DFT results

1. hydrogenated amorphous silicon nitride (SiN:H) with 20% H (modelled as Si44N62H26), reaction Si-H + H2O → Si-OH + H2 of one molecule with one Si-H bond, at one 1.48 Å bond picked for a low product, with the attacked Si bonded to 1 H and 3 N, and the leaving H to 1 Si: transition-state theory on r2SCAN+rVV10 (remark: not checked against measurements; the glass is a bond-switching model; no tunnelling or back reaction) log10 of the pre-exponential factor in s⁻¹ at 900 °C, including the zero-point contribution 12.0
2. organosilicate glass (SiCOH) in porous form (methyl:Si = 2:3, cell formula Si27C18O45H54), reaction Si-O + NH3 → Si-NH2 + H-O of one molecule with one Si-O bond, one representative site, d(Si–O) = 1.63 Å, ∠Si–O–Si = 137°, attacked Si bound to 4 O, leaving O to 2 Si: transition-state theory on r2SCAN+rVV10 (remark: not checked against measurements; the glass is a bond-switching model; rough, as the saddle's unstable mode wasn't resolved; no tunnelling or back reaction) log10 of the pre-exponential factor in s⁻¹ at 25 °C, including the zero-point contribution 12.2, base-10 logarithm of the unimolecular rate constant in s⁻¹ for reaction of the pre-reactive complex at 400 °C 1.7, log10(r/s⁻¹) for the per-bond rate r at 400 °C and an equilibrium gas pressure of 1 bar -7.7, log10 of the pre-exponential factor in s⁻¹ at 400 °C, including the zero-point contribution 12.1, base-10 logarithm of the unimolecular rate constant in s⁻¹ for reaction of the pre-reactive complex at 900 °C 6.1, log10(r/s⁻¹) for the per-bond rate r at 900 °C and an equilibrium gas pressure of 1 bar -2.4
3. methylated silica glass (SiCOH) with equal numbers of methyl groups and Si atoms (simulation cell Si22C22O33H66), reaction Si-O + H2O → Si-OH + H-O of one molecule with one Si-O bond, local geometry of one site picked for low-energy transition and final states: 1.65 Å bond from the attacked Si (3 O and 1 C ligands) to the leaving O (bound to 2 Si, 128° apart): transition-state theory on r2SCAN+rVV10 (remark: not checked against measurements; the glass is a bond-switching model; no tunnelling or back reaction) log10 of the pre-exponential factor in s⁻¹ at 900 °C, including the zero-point contribution 11.9
4. amorphous fluorinated silicon oxide (SiOF) with 7 at.% fluorine (simulation cell Si36F8O68), reaction Si-F + HCl → Si-Cl + HF of one molecule with one Si-F bond, at one typical bond of length 1.58 Å, where the Si under attack is bound to F at 1.58 Å and three O at 1.60, 1.60 and 1.62 Å, and the departing F to 1 Si: transition-state theory on r2SCAN+rVV10 (remark: not checked against measurements; the glass is a bond-switching model; no tunnelling or back reaction) log10 of the pre-exponential factor in s⁻¹ at 25 °C, including the zero-point contribution 12.0, base-10 logarithm of the unimolecular rate constant in s⁻¹ for reaction of the pre-reactive complex at 400 °C -3.5, log10(r/s⁻¹) for the per-bond rate r at 400 °C and an equilibrium gas pressure of 1 bar -6.5, log10 of the pre-exponential factor in s⁻¹ at 400 °C, including the zero-point contribution 11.5, base-10 logarithm of the unimolecular rate constant in s⁻¹ for reaction of the pre-reactive complex at 900 °C 2.7, log10(r/s⁻¹) for the per-bond rate r at 900 °C and an equilibrium gas pressure of 1 bar -1.3
5. a-SiOC (9 at.% C, H-free, Si42C10O64 supercell), reaction Si-O + H2O → Si-OH + H-O of one molecule with one Si-O bond, one representative site, d(Si–O) = 1.61 Å, ∠Si–O–Si = 129°, attacked Si bound to 4 O, leaving O to 2 Si: transition-state theory on r2SCAN+rVV10 (remark: not checked against measurements; the glass is a bond-switching model; the attacked bond doesn't fully break; no tunnelling or back reaction) log10 of the pre-exponential factor in s⁻¹ at 25 °C, including the zero-point contribution 12.7, base-10 logarithm of the unimolecular rate constant in s⁻¹ for reaction of the pre-reactive complex at 400 °C -1.4, log10(r/s⁻¹) for the per-bond rate r at 400 °C and an equilibrium gas pressure of 1 bar -4.6, log10 of the pre-exponential factor in s⁻¹ at 400 °C, including the zero-point contribution 11.7, base-10 logarithm of the unimolecular rate constant in s⁻¹ for reaction of the pre-reactive complex at 900 °C 3.8, log10(r/s⁻¹) for the per-bond rate r at 900 °C and an equilibrium gas pressure of 1 bar -0.3
6. hydrogenated amorphous silicon carbide (a-SiC:H, 42 at.% H, Si40C44H60 cell), reaction Si-C + H2 → Si-H + H-C of one molecule with one Si-C bond, at a representative 1.89 Å Si–C bond, with the attacked Si coordinated by 4 C, and the leaving C by 2 H and 2 Si at 105°, 107° and 115° to that bond: transition-state theory on r2SCAN+rVV10 (remark: not checked against measurements; the glass is a bond-switching model; the highest of 2 saddles; no tunnelling or back reaction) log10 of the pre-exponential factor in s⁻¹ at 25 °C, including the zero-point contribution 12.4, base-10 logarithm of the unimolecular rate constant in s⁻¹ for reaction of the pre-reactive complex at 400 °C -10.7, log10(r/s⁻¹) for the per-bond rate r at 400 °C and an equilibrium gas pressure of 1 bar -15.6, log10 of the pre-exponential factor in s⁻¹ at 400 °C, including the zero-point contribution 11.8, base-10 logarithm of the unimolecular rate constant in s⁻¹ for reaction of the pre-reactive complex at 900 °C -1.4, log10(r/s⁻¹) for the per-bond rate r at 900 °C and an equilibrium gas pressure of 1 bar -6.1
7. silicon-rich hydrogenated amorphous silicon nitride (SiN:H) with 13% H (modelled as Si52N56H16), reaction Si-N + HF → Si-F + H-N of one molecule with one Si-N bond, at one 1.75 Å bond picked for a low transition state, with the attacked Si bonded to 3 N and 1 Si, and the leaving N to 3 Si at angles of 113° and 116° to the bond: transition-state theory on r2SCAN+rVV10 (remark: not checked against measurements; the glass is a bond-switching model; rough, as the saddle's unstable mode wasn't resolved; the attacked bond doesn't fully break; no tunnelling or back reaction) log10 of the pre-exponential factor in s⁻¹ at 900 °C, including the zero-point contribution 12.6
8. glassy Si2N2O, reaction Si-O + NH3 → Si-NH2 + H-O of one molecule with one Si-O bond, at a typical Si–O–Si linkage of 122°, breaking bond 1.61 Å, target Si bonded to 3 O and 1 N, leaving O to 2 Si: transition-state theory on r2SCAN+rVV10 (remark: not checked against measurements; a learned potential made the glass; other bonds change too; includes the molecule's move from another atom, where it may react more easily; the attacked bond doesn't fully break; no tunnelling or back reaction) log10 of the pre-exponential factor in s⁻¹ at 25 °C, including the zero-point contribution 15.2, base-10 logarithm of the unimolecular rate constant in s⁻¹ for reaction of the pre-reactive complex at 400 °C -6.7, log10 of the pre-exponential factor in s⁻¹ at 400 °C, including the zero-point contribution 14.2, base-10 logarithm of the unimolecular rate constant in s⁻¹ for reaction of the pre-reactive complex at 900 °C 1.9, log10 of the pre-exponential factor in s⁻¹ at 900 °C, including the zero-point contribution 13.9
9. amorphous SiO2, reaction Si-O + NH3 → Si-NH2 + H-O of one molecule with one Si-O bond, at one 1.63 Å bond picked as typical, with the attacked Si bonded to 4 O, and the leaving O to 2 Si at an angle of 126° to the bond: transition-state theory on r2SCAN+rVV10 (remark: not checked against measurements; a learned potential made the glass; other bonds change too; includes the molecule's move from another atom, where it may react more easily; no tunnelling or back reaction) log10 of the pre-exponential factor in s⁻¹ at 25 °C, including the zero-point contribution 14.8, base-10 logarithm of the unimolecular rate constant in s⁻¹ for reaction of the pre-reactive complex at 400 °C -1.3, log10 of the pre-exponential factor in s⁻¹ at 400 °C, including the zero-point contribution 13.9, base-10 logarithm of the unimolecular rate constant in s⁻¹ for reaction of the pre-reactive complex at 900 °C 4.9, log10 of the pre-exponential factor in s⁻¹ at 900 °C, including the zero-point contribution 13.6
10. glassy Ta2O5, reaction Ta-O + NH3 → Ta-NH2 + H-O of one molecule with one Ta-O bond, for one representative 2.07 Å Ta–O bond, attacked Ta coordinated by 6 O, leaving O by 3 Ta, at 106° and 106° to the breaking bond: transition-state theory on r2SCAN+rVV10 (remark: not checked against measurements; a learned potential made the glass; other bonds change too; includes the molecule's move from another atom, where it may react more easily; rough, as the saddle's unstable mode wasn't resolved; the attacked bond doesn't fully break; a higher saddle may lie on the way; no tunnelling or back reaction) log10 of the pre-exponential factor in s⁻¹ at 25 °C, including the zero-point contribution 14.8, log10 of the pre-exponential factor in s⁻¹ at 400 °C, including the zero-point contribution 13.8, log10 of the pre-exponential factor in s⁻¹ at 900 °C, including the zero-point contribution 13.6
11. a-SiCN:H with 21 at.% H (modeled as Si46N32C26H28), reaction Si-N + HF → Si-F + H-N of one molecule with one Si-N bond, one typical site, r(Si–N) = 1.79 Å, CN of attacked Si = 3 N + 1 C, CN of leaving N = 3 Si, θ(Si–N–Si) = 116°, 120° from the reacting bond: transition-state theory on r2SCAN+rVV10 (remark: not checked against measurements; the glass is a bond-switching model; the attacked bond doesn't fully break; a higher saddle may lie on the way; no tunnelling or back reaction) log10 of the pre-exponential factor in s⁻¹ at 25 °C, including the zero-point contribution 12.2, log10 of the pre-exponential factor in s⁻¹ at 400 °C, including the zero-point contribution 12.3, log10 of the pre-exponential factor in s⁻¹ at 900 °C, including the zero-point contribution 12.3
12. organosilicate glass (SiCOH) with one methyl group to three Si (modelled as Si30C10O55H30), reaction Si-O + NH3 → Si-NH2 + H-O of one molecule with one Si-O bond, at one 1.62 Å bond picked as typical, with the attacked Si bonded to 4 O, and the leaving O to 2 Si at an angle of 137° to the bond: transition-state theory on r2SCAN+rVV10 (remark: not checked against measurements; the glass is a bond-switching model; no tunnelling or back reaction) log10 of the pre-exponential factor in s⁻¹ at 25 °C, including the zero-point contribution 12.7, base-10 logarithm of the unimolecular rate constant in s⁻¹ for reaction of the pre-reactive complex at 400 °C -2.4, log10(r/s⁻¹) for the per-bond rate r at 400 °C and an equilibrium gas pressure of 1 bar -7.3, log10 of the pre-exponential factor in s⁻¹ at 400 °C, including the zero-point contribution 11.9, base-10 logarithm of the unimolecular rate constant in s⁻¹ for reaction of the pre-reactive complex at 900 °C 3.4, log10(r/s⁻¹) for the per-bond rate r at 900 °C and an equilibrium gas pressure of 1 bar -2.0
13. borophosphosilicate glass with three B and two P to 14 Si (modelled as Si28B6P4O75), reaction P-O + HF → P-F + H-O of one molecule with one P-O bond, at one 1.56 Å bond picked as typical, with the attacked P bonded to 4 O, and the leaving O to 1 P and 1 Si at an angle of 134° to the bond: transition-state theory on r2SCAN+rVV10 (remark: not checked against measurements; the glass is a bond-switching model; the highest of 2 saddles; the H passes by way of another atom; a higher saddle may lie on the way; no tunnelling or back reaction) log10 of the pre-exponential factor in s⁻¹ at 25 °C, including the zero-point contribution 13.3, base-10 logarithm of the unimolecular rate constant in s⁻¹ for reaction of the pre-reactive complex at 400 °C 2.1, log10(r/s⁻¹) for the per-bond rate r at 400 °C and an equilibrium gas pressure of 1 bar -0.5, log10 of the pre-exponential factor in s⁻¹ at 400 °C, including the zero-point contribution 12.5, base-10 logarithm of the unimolecular rate constant in s⁻¹ for reaction of the pre-reactive complex at 900 °C 6.3, log10(r/s⁻¹) for the per-bond rate r at 900 °C and an equilibrium gas pressure of 1 bar 2.1
14. glassy CaMgSi2O6, reaction Si-O + H2O → Si-OH + H-O of one molecule with one Si-O bond, attack on the Si of an SiO5 unit at one 1.7 Å bond chosen for a low saddle point, leaving O shared by 2 Si with a bridging angle of 126°: transition-state theory on r2SCAN+rVV10 (remark: not checked against measurements; a learned potential made the glass; other bonds change too; includes the molecule's move from another atom, where it may react more easily; no tunnelling or back reaction) log10 of the pre-exponential factor in s⁻¹ at 25 °C, including the zero-point contribution 14.1, log10 of the pre-exponential factor in s⁻¹ at 400 °C, including the zero-point contribution 13.5, log10 of the pre-exponential factor in s⁻¹ at 900 °C, including the zero-point contribution 13.4
15. a-SiCN:H with 39 at.% H (modeled as Si36N22C28H54), reaction Si-CH3 + H2O → Si-OH + CH4 of one molecule with one Si-CH3 bond, a single 1.86 Å bond, picked for its low TS energy, between the attacked Si (bound to 3 N, 1 C) and the leaving C (bound to 3 H, 1 Si, angles to the bond 109°, 112°, 113°): transition-state theory on r2SCAN+rVV10 (remark: not checked against measurements; the glass is a bond-switching model; no tunnelling or back reaction) log10 of the pre-exponential factor in s⁻¹ at 25 °C, including the zero-point contribution 12.3, base-10 logarithm of the unimolecular rate constant in s⁻¹ for reaction of the pre-reactive complex at 400 °C -2.6, log10(r/s⁻¹) for the per-bond rate r at 400 °C and an equilibrium gas pressure of 1 bar -5.7, log10 of the pre-exponential factor in s⁻¹ at 400 °C, including the zero-point contribution 11.1, base-10 logarithm of the unimolecular rate constant in s⁻¹ for reaction of the pre-reactive complex at 900 °C 2.9, log10(r/s⁻¹) for the per-bond rate r at 900 °C and an equilibrium gas pressure of 1 bar -1.0
16. organosilicate glass (SiCOH) with CH2 as a quarter of its bridges (modelled as Si32C16O48H32), reaction Si-C + HF → Si-F + H-C of one molecule with one Si-C bond, at one 1.86 Å bond picked as typical, with the attacked Si bonded to 2 O and 2 C, and the leaving C to 2 H and 2 Si at angles of 107°, 110° and 115° to the bond: transition-state theory on r2SCAN+rVV10 (remark: not checked against measurements; the glass is a bond-switching model; no tunnelling or back reaction) log10 of the pre-exponential factor in s⁻¹ at 25 °C, including the zero-point contribution 13.6, base-10 logarithm of the unimolecular rate constant in s⁻¹ for reaction of the pre-reactive complex at 400 °C -2.4, log10(r/s⁻¹) for the per-bond rate r at 400 °C and an equilibrium gas pressure of 1 bar -5.6, log10 of the pre-exponential factor in s⁻¹ at 400 °C, including the zero-point contribution 12.8, base-10 logarithm of the unimolecular rate constant in s⁻¹ for reaction of the pre-reactive complex at 900 °C 3.8, log10(r/s⁻¹) for the per-bond rate r at 900 °C and an equilibrium gas pressure of 1 bar -0.8
17. P-doped silica glass (PSG, atomic P/Si = 1/8, Si32P4O74 supercell), reaction P=O + H2O → P(OH)-OH of one molecule with one P=O bond, selected typical bond: 1.45 Å, bonds from target P to O: 1.45, 1.55, 1.55 and 1.59 Å, coordination of the double-bond O: 1 P: transition-state theory on r2SCAN+rVV10 (remark: not checked against measurements; the glass is a bond-switching model; no tunnelling or back reaction) log10 of the pre-exponential factor in s⁻¹ at 25 °C, including the zero-point contribution 13.4, base-10 logarithm of the unimolecular rate constant in s⁻¹ for reaction of the pre-reactive complex at 400 °C 0.4, log10(r/s⁻¹) for the per-bond rate r at 400 °C and an equilibrium gas pressure of 1 bar -2.7, log10 of the pre-exponential factor in s⁻¹ at 400 °C, including the zero-point contribution 12.5, base-10 logarithm of the unimolecular rate constant in s⁻¹ for reaction of the pre-reactive complex at 900 °C 5.2, log10(r/s⁻¹) for the per-bond rate r at 900 °C and an equilibrium gas pressure of 1 bar 0.6
18. amorphous SiO2 containing one OH for every six silicon atoms (simulated as Si36O75H6), reaction Si-OH + H2O → Si-OH + H2O of one molecule with one Si-OH bond, at one 1.61 Å bond selected for a low transition-state energy, attacked Si coordinated by 4 O, leaving O by 1 H and 1 Si, Si–O–H angle 120°: transition-state theory on r2SCAN+rVV10 (remark: not checked against measurements; the glass is a bond-switching model; no tunnelling or back reaction) log10 of the pre-exponential factor in s⁻¹ at 25 °C, including the zero-point contribution 13.6, base-10 logarithm of the unimolecular rate constant in s⁻¹ for reaction of the pre-reactive complex at 400 °C 1.9, log10(r/s⁻¹) for the per-bond rate r at 400 °C and an equilibrium gas pressure of 1 bar -0.1, log10 of the pre-exponential factor in s⁻¹ at 400 °C, including the zero-point contribution 12.8, base-10 logarithm of the unimolecular rate constant in s⁻¹ for reaction of the pre-reactive complex at 900 °C 6.3, log10(r/s⁻¹) for the per-bond rate r at 900 °C and an equilibrium gas pressure of 1 bar 2.0
19. Si30B8O72 glass (a borosilicate with cation ratio B:Si = 4:15), reaction Si-O + H2O → Si-OH + H-O of one molecule with one Si-O bond, one representative site, d(Si–O) = 1.63 Å, ∠Si–O–Si = 140°, attacked Si bound to 4 O, leaving O to 2 Si: transition-state theory on r2SCAN+rVV10 (remark: not checked against measurements; the glass is a bond-switching model; no tunnelling or back reaction) log10 of the pre-exponential factor in s⁻¹ at 900 °C, including the zero-point contribution 11.0
20. amorphous SiBCN with 8% H (modelled as Si28B24N54C8H10), reaction Si-C + NH3 → Si-NH2 + H-C of one molecule with one Si-C bond, at one 1.81 Å bond picked as typical, with the attacked Si bonded to 2 N and 2 C, and the leaving C to 2 B and 2 Si at angles of 81°, 104° and 132° to the bond: transition-state theory on r2SCAN+rVV10 (remark: not checked against measurements; the glass is a bond-switching model; other bonds change too; the attacked bond doesn't fully break; no tunnelling or back reaction) log10 of the pre-exponential factor in s⁻¹ at 25 °C, including the zero-point contribution 11.9, log10 of the pre-exponential factor in s⁻¹ at 400 °C, including the zero-point contribution 11.1, log10 of the pre-exponential factor in s⁻¹ at 900 °C, including the zero-point contribution 10.8
21. amorphous SiOₓ with x = 1.5 (modelled as Si44O66), reaction Si-Si + H2O → Si-OH + H-Si of one molecule with one Si-Si bond, at one 2.31 Å bond picked as typical, with the attacked Si bonded to 1 O and 3 Si, and the leaving Si to 3 O and 1 Si at angles of 105°, 111° and 116° to the bond: transition-state theory on r2SCAN+rVV10 (remark: not checked against measurements; the glass is a bond-switching model; other bonds change too; no tunnelling or back reaction) log10 of the pre-exponential factor in s⁻¹ at 900 °C, including the zero-point contribution 12.3
22. glassy ZrSiO4, reaction Zr-O + H2O → Zr-OH + H-O of one molecule with one Zr-O bond, one representative bond of length 2.23 Å between the attacked Zr (bound to 7 O) and the departing O (bound to 4 Zr, at 97°, 109° and 140° to the bond): transition-state theory on r2SCAN+rVV10 (remark: not checked against measurements; a learned potential made the glass; other bonds change too; includes the molecule's move from another atom, where it may react more easily; rough, as the saddle's unstable mode wasn't resolved; the attacked bond doesn't fully break; no tunnelling or back reaction) log10 of the pre-exponential factor in s⁻¹ at 25 °C, including the zero-point contribution 13.8, log10 of the pre-exponential factor in s⁻¹ at 400 °C, including the zero-point contribution 13.0, log10 of the pre-exponential factor in s⁻¹ at 900 °C, including the zero-point contribution 12.8
23. glassy Si4O5N2, reaction Si-N + H2O → Si-OH + H-N of one molecule with one Si-N bond, a single 1.73 Å bond taken as typical, Si under attack has 2 Si–O and 2 Si–N bonds, leaving N bridges 3 Si with angles of 131° and 131° to the attacked bond: transition-state theory on r2SCAN+rVV10 (remark: not checked against measurements; a learned potential made the glass; rough, as the saddle's unstable mode wasn't resolved; the attacked bond doesn't fully break; a higher saddle may lie on the way; no tunnelling or back reaction) log10 of the pre-exponential factor in s⁻¹ at 900 °C, including the zero-point contribution 11.8